Computed values

formula, case, method, remark, result
H interstitial near where pseudomorphic In0.5Ga0.5P meets the (001) face of GaAs, "5.3 Å into In0.5Ga0.5P from interface 1, charge +1 configuration bonded to 1 P, charge -1 configuration bonded to 1 Ga", DFT (r2SCAN), one site in one model; its depth differs with its charge; the same calculation in HSE06 missed its lab check, effective correlation energy U (charge 0) -0.61 eV
interstitial O atom in the vicinity of the a-SiO2/a-InGaZnO4 interface, "in the amorphous InGaZnO4 layer, 4.7 Å away from interface 1, +2 state bound to 1 In + 1 O + 1 Zn, -2 state to 1 Ga + 1 In + 1 Zn", hybrid DFT (HSE06), one site in one model; not converged with the cell's size; its depth differs with its charge; this method missed its lab check, effective correlation energy U (charge +1) 0.21 eV; effective correlation energy U (charge 0) 1.29 eV
oxygen vacancy (V_O) close to the interface between amorphous La2O3 and amorphous HfO2, "distance to interface 1 = 1.3 Å, in a-HfO2, nearest neighbors 3 × Hf, 1 × La", TASK, one site in one model; not converged with the cell's size; the same calculation in HSE06 missed its lab check, effective correlation energy U (charge -1) -0.04 eV
interstitial H near the orthorhombic Hf0.5Zr0.5O2(100)/amorphous SiO2 interface, "z = 1.8 Å into a-SiO2 (z = 0 at interface 1), nearest bonded atoms 1 O at q = +1 and 1 Si at q = -1", DFT (r2SCAN), "one site in one model; the H stays a proton, with its electrons on the stack's own atoms; the same calculation in HSE06 missed its lab check", effective correlation energy U (charge 0) -2.82 eV